Simulation summary

| compound | system | method | remark | result |
|---|---|---|---|---|
| a-SiO₂ with a surface OH coverage of 4.1 per nm² | tricarbonyl(trimethylenemethane)ruthenium adsorbed on a full inhibitor layer of (dimethylamino)dimethyl(3,3,3-trifluoropropyl)silane (bound by SiMe2(C2H4CF3)(NMe2) + H* → SiC5H10F3* + C2H7N; 2.1 per nm²), 1.45 nm² supercell, gas pressure 10 Pa | transition-state theory on optB88-vdW//r2SCAN+rVV10 | not checked against measurements; one patch of a glass that a learned potential made; the slab has a lower form; with estimated vibrations | log10 of the equilibrium fractional coverage by the intact molecule at 250 °C, ignoring reactions -6.4 |
| pristine Cu(111) | TiI4 adsorbed on a full inhibitor layer of butanethiol (bound by BuSH → C4H9S* + ½ H2; 6.1 per nm²), 1.48 nm² supercell, gas pressure 10 Pa | transition-state theory on rev-vdW-DF2//r2SCAN+rVV10 | not checked against measurements; with estimated vibrations | log10 of the equilibrium fractional coverage by the intact molecule at 400 °C, ignoring reactions -10.3 |
| TiN(111) capped by 1 ML O in the next-layer N positions, with one in three O bearing H | bis(ethylcyclopentadienyl)ruthenium adsorbed on a full inhibitor layer of 3-hexyne (bound by hexyne + H* → C6H11*; 3.1 per nm²), less one molecule per cell,, 1.62 nm² supercell, gas pressure 10 Pa | transition-state theory on rev-vdW-DF2//r2SCAN+rVV10 | not checked against measurements; with estimated vibrations | log10 of the equilibrium fractional coverage by the intact molecule at 250 °C, ignoring reactions -10.4 |
| pristine W(110) | MoO2Br2 adsorbed on a full inhibitor layer of (dimethylamino)trimethylsilane (bound by SiMe3(NMe2) → SiC5H14N* + ½ H2; 2.0 per nm²), less one molecule per cell,, 1.48 nm² supercell, gas pressure 10 Pa | transition-state theory on r2SCAN+rVV10 | not checked against measurements; with estimated vibrations | log10 of the equilibrium fractional coverage by the intact molecule at 400 °C, ignoring reactions 0.0 |
| amorphous Ta2O5 with 4.7 OH per nm² | MoCl5 adsorbed on a full inhibitor layer of butanethiol (bound by BuSH + OH* → C4H9S* + H2O; 3.1 per nm²), less one molecule per cell,, 1.27 nm² cell, gas at 10 Pa | transition-state theory on rev-vdW-DF2//r2SCAN+rVV10 | not checked against measurements; one patch of a glass that a learned potential made; the slab has a lower form; with estimated vibrations | log10 of the equilibrium fractional coverage by the intact molecule at 400 °C, ignoring reactions -4.0 |
| pristine Ru(0001) | HfCl4 adsorbed on a full inhibitor layer of butyl(dimethylamino)dimethylsilane (bound by SiMe2(nBu)(NMe2) → SiC8H20N* + ½ H2; 1.9 per nm²), less one molecule per cell,, 1.57 nm² supercell, gas pressure 10 Pa | transition-state theory on optB88-vdW//r2SCAN+rVV10 | not checked against measurements; with estimated vibrations | log10 of the equilibrium fractional coverage by the intact molecule at 250 °C, ignoring reactions 0.0 |
| a-HfO₂ with a surface OH coverage of 6.7 per nm² | diethylzinc adsorbed on a full inhibitor layer of (dimethylamino)trimethylsilane (bound by SiMe3(NMe2) + H* → SiC3H9* + C2H7N; 2.5 per nm²), less one molecule per cell,, 1.19 nm² supercell, gas pressure 10 Pa | transition-state theory on ωB97M-V//r2SCAN+rVV10 | not checked against measurements; one patch of a glass that a learned potential made; with estimated vibrations | log10 of the equilibrium fractional coverage by the intact molecule at 250 °C, ignoring reactions -3.7 |
| hydroxylated monoclinic ZrO2(-111), with 4.5 bridging OH per nm², carrying the product of O-H* + Ru(dmpd)2 → O-Ru(dmpd)* + Hdmpd | H2 adsorbed, 1.33 nm² cell, gas at 10 Pa | transition-state theory on optB88-vdW//r2SCAN+rVV10 | not checked against measurements; includes a rearrangement of the surface; the precursor's own reaction is doubtful | log10 of the equilibrium fractional coverage by the intact molecule at 250 °C, ignoring reactions -9.0 |